Computed values

In experiments on bulk BaBi2O6 (P-31m), the optical gap is 2.6 eV (diffuse reflectance). r2SCAN+D4 gives the BaBi₂O₆(11-20) surface [P-31m, #162] (8.4 Å film) a calculated band gap of 1.46 eV.